DFT results

[r²SCAN] Ta₂Ru₅B₂As in P4/mbm, 99Ru Mössbauer effect: average isomer shift relative to Ru metal = -0.27 mm/s
[r²SCAN] Mg₂Ru₅SiB₂ in P4/mbm, 99Ru Mössbauer effect: average isomer shift relative to Ru metal = -0.30 mm/s
[r²SCAN] V₄MnRu₅ in P4/mmm, 99Ru Mössbauer effect: average isomer shift relative to Ru metal = 0.03 mm/s
[r²SCAN] ZrRu4Ga3 in R-3m, 99Ru Mössbauer spectrum: average isomer shift relative to Ru metal = -0.52 mm/s
[r²SCAN] Ru6PdP4 in P-6m2, 99Ru Mössbauer spectrum: average isomer shift relative to Ru metal = -0.45 mm/s
[r²SCAN] HfRu6P4 in P-6m2, 99Ru Mössbauer spectrum: average isomer shift relative to Ru metal = -0.42 mm/s
[r²SCAN] Y₂TaRu₃ in Cmmm, 99Ru Mössbauer effect: average isomer shift relative to Ru metal = -0.12 mm/s
[r²SCAN] Ba₄Ru₂WO₁₂ in R3m, 99Ru Mössbauer effect: average isomer shift relative to Ru metal = -0.01 mm/s
[r²SCAN] Ca2Ru7O18 in P-1, 99Ru Mössbauer spectrum: average isomer shift relative to Ru metal = -0.08 mm/s
[r²SCAN] Mg₄Ru₂GeSi in P-6m2, 99Ru Mössbauer effect: average isomer shift relative to Ru metal = -0.23 mm/s
[r²SCAN] Ru₂GeAs in Pmc2₁, 99Ru Mössbauer effect: average isomer shift relative to Ru metal = -0.61 mm/s
[r²SCAN] V₃WRu₂ in Cmmm, 99Ru Mössbauer effect: average isomer shift relative to Ru metal = 0.08 mm/s
[r²SCAN] La₆Ru₂IrAu in R3, 99Ru Mössbauer effect: average isomer shift relative to Ru metal = 0.21 mm/s
[r²SCAN] V5FeRu4 in P4/mmm, 99Ru Mössbauer spectrum: average isomer shift relative to Ru metal = 0.09 mm/s
[r²SCAN] CaLa₂Ru₆P₆ in Immm, 99Ru Mössbauer effect: average isomer shift relative to Ru metal = -0.41 mm/s
[r²SCAN] V₅Ru₆Pd in Immm, 99Ru Mössbauer effect: average isomer shift relative to Ru metal = 0.01 mm/s
[r²SCAN] MnRu₃Ir₁₂ in P4/mmm, 99Ru Mössbauer effect: average isomer shift relative to Ru metal = -0.19 mm/s
[r²SCAN] V5Ru6Pt in Immm, 99Ru Mössbauer spectrum: average isomer shift relative to Ru metal = 0.01 mm/s
[r²SCAN] La₂Ru₃RhSi₄ in P-4m2, 99Ru Mössbauer effect: average isomer shift relative to Ru metal = -0.29 mm/s
[r²SCAN] ScZr₅Ru₄ in P4/mmm, 99Ru Mössbauer effect: average isomer shift relative to Ru metal = -0.03 mm/s
[r²SCAN] Yb4Ru7Sb6 in Im-3m, 99Ru Mössbauer spectrum: average isomer shift relative to Ru metal = -0.53 mm/s
[r²SCAN] Sc₇Ru₃ in C2/m, 99Ru Mössbauer effect: average isomer shift relative to Ru metal = 0.05 mm/s
[r²SCAN] Ru5Rh4 in I4/mmm, 99Ru Mössbauer spectrum: average isomer shift relative to Ru metal = 0.00 mm/s
[r²SCAN] ScNb₅Ru₆ in P2/m, 99Ru Mössbauer effect: average isomer shift relative to Ru metal = 0.02 mm/s
[r²SCAN] MoRu₃ in P-6m2, 99Ru Mössbauer effect: average isomer shift relative to Ru metal = 0.03 mm/s
[r²SCAN] Ti₃Ru₅P₄ in Pm, 99Ru Mössbauer effect: average isomer shift relative to Ru metal = -0.38 mm/s
[r²SCAN] Ru₄Ir₃ in P6₃/m, 99Ru Mössbauer effect: average isomer shift relative to Ru metal = -0.07 mm/s
[r²SCAN] MgRu6P4 in P-6m2, 99Ru Mössbauer spectrum: average isomer shift relative to Ru metal = -0.44 mm/s
[r²SCAN] Na₃RuO₄ in C2/m, 99Ru Mössbauer effect: average isomer shift relative to Ru metal = 0.02 mm/s
[r²SCAN] Mg₂Ru₃Ga₅ in C2/c, 99Ru Mössbauer effect: average isomer shift relative to Ru metal = -0.53 mm/s
[r²SCAN] CrFeRu₂ in Amm2, 99Ru Mössbauer effect: average isomer shift relative to Ru metal = -0.01 mm/s
[r²SCAN] CoRu₇ in P-6m2, 99Ru Mössbauer effect: average isomer shift relative to Ru metal = 0.04 mm/s